Computed values

Calculations on VNbSe4 (vanadium niobium selenide) (No. 65) (+1% equibiaxial strain in (001)) with CHGNet 0.3.0 (machine-learned potential) yield a strain energy per atom of 1.752 meV atom⁻¹ and an average in-plane normal stress (+ tensile, − compressive) of 1.348 GPa.

Calculations on TaP (tantalum phosphide) (No. 187) (in the MoP lattice) with DFT-PBE yield a DOS within ~0.2 eV of EF of 0.153 states/eV per atom, an average band velocity magnitude at EF of 4.518 10⁵ m/s, a G_VRH of 150.1 GPa, a Young's modulus E in the Hill approximation of 384.7 GPa, a second-order elastic constant C11 of 379.7 GPa and a second-order elastic constant C12 of 193.7 GPa.

Calculations on PbSi3C4 (No. 38) (Pm-ordered) with GFN1-xTB (tight binding) yield a volume of 13 Å^3/atom.

With MACE-MPA-0+D3(BJ) (machine-learned potential), we obtain for SiCO4 (No. 65) (pressurized to 5 GPa) (remark: doubtful: it relaxed to a cell whose proportions differ from the given one's by over 8%) a volume of 8 Å^3/atom.

With DFT-PBEsol, we obtain for Ag5Cl3I2 (No. 71) a unit-cell parameter a of 4.045 Å, a unit-cell edge length b of 5.718 Å, a lattice constant c of 19.77 Å, a mass density of 6.533 g/cm³, a ⟨dNN⟩ of 2.755 Å and a minimum first-shell distance around Cl of 2.701 Å.

With DFT (LDA), we obtain for OsIrSe4 (P2/m) (remark: doubtful: it includes the strain energy of another functional's geometry) a formation energy of -0.1 eV per atom.

Calculations on Al3PAs2 (No. 44) with DFT-PBEsol yield a volume of 22 Å^3/atom.

Calculations on GaBP2 (No. 156) with SCAN yield a directionally averaged hole effective mass (harmonic mean) of 0.321 m₀.